compound & space group & case & theory & remark & surface energy [J/m²] \\
\hline
PbSnP4N8 & Pc & (021) surface & r²SCAN+rVV10 & perhaps lowered by a distortion & 1.40 \\